the RPA on parting layers (on PBEsol's orbitals, with r2SCAN+rVV10's spacing and relaxation) predicts that potassium bicarbonate [#14] has an exfoliation energy by the RPA of 37.0 meV/Å².
RPBE predicts that Cu2Mo3Se4 [P-1] has an adsorption energy of OH by RPBE of 0.509 eV.
derived from HSE06, and from the study of a defect (r2SCAN, against HSE06's band edges, with one trapped carrier's self-interaction removed) predicts that potassium on the calcium site in CaO3 [#41] has a distance of the dopant's acceptor level from the nearer band edge of 1.36 eV.
r2SCAN+rVV10 gives Ti2MoIr [#225] a net magnetic moment of 0.00 μB/atom.
DFT-HSE06 predicts that La2O2Te [I4/mmm] has a computed least direct gap of 3.06 eV and a computed band gap with spin-orbit coupling of 2.58 eV.
r2SCAN+rVV10 gives an interstitial carbon atom in Sc4Bi3Te [#65] a volume that one added C atom takes up of 18.4 Å³ and a change of the cell's net moment with one C atom added of 0.00 μB.
r2SCAN+rVV10 gives a (010) slab of ScSe2S [#63] a surface energy of 0.20 J/m2.
r2SCAN+DMFT at 600 K with a fixed double counting, paramagnetic predicts that Fe3Pd [#225] (double counting: fixed, kelvin: 600) has a paramagnet's gap by DMFT of 0.0 eV, a paramagnet's largest lasting local moment along one axis by DMFT of 2.48 μB and a largest instantaneous local moment along one axis by DMFT of 2.73 μB.
r2SCANh gives perovskite LaPdO3 a net magnetic moment of 0.15 μB/atom.
DFT-r2SCAN gives a (-111) slab of Ag8Ga8TeSe7S8 [#1] a surface energy of 0.38 J/m2.
DFT-r2SCAN gives the (10-12) surface of VCrB4 [P6/mmm] a surface energy of 2.28 J/m2.
DFT-r2SCAN gives a (11-20) slab of Zr5CuSn3 [#193] a work function of 4.20 eV.